DFT results

compound & space group & case & functional & remark & result & measured \\
\hline
monoclinic Sn2Si3C3 & No. 6 & (100) plane strained biaxially by +1% & PBEsol & - & frequency of the lowest Γ-point optical mode (negative values denote imaginary frequencies) 72.75 cm^-1 & - \\
monoclinic CuSn2GaO4 & No. 12 & - & HSE12s & - & frequency of the lowest Γ-point optical mode (negative values denote imaginary frequencies) 81.05 cm^-1 & - \\
monoclinic PtPdCd & No. 12 & keeping the PtPdIn lattice & PBEsol & - & frequency of the lowest Γ-point optical mode (negative values denote imaginary frequencies) 84.62 cm^-1 & - \\
tetragonal Ca2OTe & No. 129 & - & PET-OMat-S (machine-learned potential) & - & frequency of the lowest Γ-point optical mode (negative values denote imaginary frequencies) 58.20 cm^-1 & - \\
ilmenite-type LiNbO3 & - & (11-20) plane strained biaxially by -1% & r2SCAN & - & frequency of the lowest Γ-point optical mode (negative values denote imaginary frequencies) 175.8 cm^-1 & - \\
NaAg4Cl5 & I4/mmm & - & PBEsol & - & frequency of the lowest Γ-point optical mode (negative values denote imaginary frequencies) 20.70 cm^-1; average electronic part of the relative permittivity 4.840; directionally averaged long-wavelength refractive index 2.200; optical anisotropy Δn (ne − no) -0.029 & - \\
tetragonal Ti4C & No. 141 & - & PET-OMat-S (machine-learned potential) & - & frequency of the lowest Γ-point optical mode (negative values denote imaginary frequencies) 73.69 cm^-1 & - \\
monoclinic Ti5Al2 & No. 12 & - & HSE06 & - & frequency of the lowest Γ-point optical mode (negative values denote imaginary frequencies) 151.6 cm^-1 & - \\
cubic TaRu2Al & No. 225 & keeping the TaCo2Al lattice & BEEF-vdW & - & frequency of the lowest Γ-point optical mode (negative values denote imaginary frequencies) 216.8 cm^-1 & - \\
open-framework Si (Si24) & Cmcm & -1.6% uniaxial strain along [010] & SevenNet-l3i5 (machine-learned potential) & - & frequency of the lowest Γ-point optical mode (negative values denote imaginary frequencies) 56.39 cm^-1 & - \\
Sr3Cu2Mg2P4 & P-3m1 & - & r2SCAN & - & frequency of the lowest Γ-point optical mode (negative values denote imaginary frequencies) 64.72 cm^-1 & - \\
CdWN2 & P63mc & on the lattice of ZnWN2 & PET-OMat-S (machine-learned potential) & - & frequency of the lowest Γ-point optical mode (negative values denote imaginary frequencies) -55.56 cm^-1 & - \\
SnGe3C2 & Cm & - & LDA & - & frequency of the lowest Γ-point optical mode (negative values denote imaginary frequencies) 78.63 cm^-1 & - \\
cubic NbPtCu4 & No. 216 & (110) plane strained biaxially by -0.8% & MACE-MPA-0 (machine-learned potential) & - & frequency of the lowest Γ-point optical mode (negative values denote imaginary frequencies) 88.85 cm^-1 & - \\
trigonal HfMoSi2C4 & No. 156 & (0001) plane strained biaxially by +2% & r2SCAN & - & frequency of the lowest Γ-point optical mode (negative values denote imaginary frequencies) 52.40 cm^-1 & - \\
Mg2Pd2Al & Immm & +0.5% uniaxial strain along [001] & PBEsol & - & frequency of the lowest Γ-point optical mode (negative values denote imaginary frequencies) 84.34 cm^-1 & - \\
trigonal CsLaSe2 & No. 164 & - & r2SCAN & - & frequency of the lowest Γ-point optical mode (negative values denote imaginary frequencies) 41.87 cm^-1; average lattice thermal conductivity at 300 K 1.831 W m⁻¹ K⁻¹; κL (⊥ c, 300 K) 2.200 W m⁻¹ K⁻¹; c-axis phonon thermal conductivity κph at T = 300 K 1.094 W m⁻¹ K⁻¹; isotopically pure lattice thermal conductivity κ_pure at 300 K, averaged over x, y and z 1.841 W m⁻¹ K⁻¹ & - \\
CdZn4Se4Te & R3m & +1.6% biaxial strain in the (11-20) plane, other dimensions held & Stillinger-Weber (force field) & - & frequency of the lowest Γ-point optical mode (negative values denote imaginary frequencies) 38.52 cm^-1 & - \\
rhombohedral PtAs2O2 & No. 166 & external pressure of 3 GPa & rVV10 & - & frequency of the lowest Γ-point optical mode (negative values denote imaginary frequencies) 19.31 cm^-1 & - \\
Ti2Se & P63/mmc & on the lattice of Hf2Se & HSE06 & - & frequency of the lowest Γ-point optical mode (negative values denote imaginary frequencies) 82.82 cm^-1 & - \\
orthorhombic ZrAg5 & No. 65 & keeping the ZrPd5 lattice & HSE06 & - & frequency of the lowest Γ-point optical mode (negative values denote imaginary frequencies) 132.1 cm^-1 & - \\
cooperite (PtS) & - & -4.5% (100) biaxial strain, out-of-plane dimension fixed & GFN1-xTB (tight binding) & - & frequency of the lowest Γ-point optical mode (negative values denote imaginary frequencies) 76.69 cm^-1 & - \\
tetragonal Cu2SiO4 & No. 122 & - & PBEsol & doubtful & frequency of the lowest Γ-point optical mode (negative values denote imaginary frequencies) 92.70 cm^-1 & - \\
cubic SrZrF6 & No. 225 & - & SG4 & - & frequency of the lowest Γ-point optical mode (negative values denote imaginary frequencies) 33.28 cm^-1 & - \\
tetragonal HfCrAg & No. 129 & - & r2SCAN & - & frequency of the lowest Γ-point optical mode (negative values denote imaginary frequencies) 49.46 cm^-1 & - \\
orthorhombic Sn5Ge2Si3 & No. 44 & (100) plane strained biaxially by -1.6% & MACE-MPA-0 (machine-learned potential) & - & frequency of the lowest Γ-point optical mode (negative values denote imaginary frequencies) 26.23 cm^-1 & - \\
Ti3Pt2PdZn2Al & Amm2 & - & SevenNet-l3i5 (machine-learned potential) & - & frequency of the lowest Γ-point optical mode (negative values denote imaginary frequencies) 56.09 cm^-1 & - \\
triclinic Cu4Zn2Si2Se5S3 & No. 1 & +6.75% shear deformation between [001] and [100] & PBEsol & - & frequency of the lowest Γ-point optical mode (negative values denote imaginary frequencies) 51.21 cm^-1 & - \\
cubic NaSrSb & No. 216 & - & PBEsol+D3 & - & frequency of the lowest Γ-point optical mode (negative values denote imaginary frequencies) 130.0 cm^-1 & - \\
trigonal Ga2AlN2As & No. 156 & keeping the Ga2AlN2P lattice & r2SCAN & - & frequency of the lowest Γ-point optical mode (negative values denote imaginary frequencies) 43.62 cm^-1 & - \\
rhombohedral KNbO3 & R3m & - & r2SCAN & - & frequency of the lowest Γ-point optical mode (negative values denote imaginary frequencies) 187.0 cm^-1; average lattice thermal conductivity at 300 K 9.796 W m⁻¹ K⁻¹; κL (⊥ c, 300 K) 10.24 W m⁻¹ K⁻¹; c-axis phonon thermal conductivity κph at T = 300 K 8.901 W m⁻¹ K⁻¹; isotopically pure lattice thermal conductivity κ_pure at 300 K, averaged over x, y and z 9.866 W m⁻¹ K⁻¹ & KNbO3 (orthorhombic, Amm2): thermal conductivity 4 W/(m K) \\
rhombohedral CaAl2B2O7 & No. 155 & - & PBEsol & - & frequency of the lowest Γ-point optical mode (negative values denote imaginary frequencies) 36.11 cm^-1; average electronic part of the relative permittivity 2.525; average lattice thermal conductivity at 300 K 3.983 W m⁻¹ K⁻¹; κL (⊥ c, 300 K) 4.306 W m⁻¹ K⁻¹; c-axis phonon thermal conductivity κph at T = 300 K 3.338 W m⁻¹ K⁻¹; isotopically pure lattice thermal conductivity κ_pure at 300 K, averaged over x, y and z 3.992 W m⁻¹ K⁻¹ & - \\